DFT results

Crystal  Case  Functional  ⁶⁷Zn electric quadrupole coupling e²qQ/h [MHz]  N↑ − N↓ in the atom's Voronoi cell [electrons]
zinc oxide  vanadium atom occupying a Zn lattice site, charge +1, spin 1, about C3v symmetry, nucleus: Zn with 4 O at 1.95 to 2.02 Å, 3.27 Å from the atom with the most spin, mean of 6 alike  DD-PBE0 on HSE06 geometries  10.5  0.003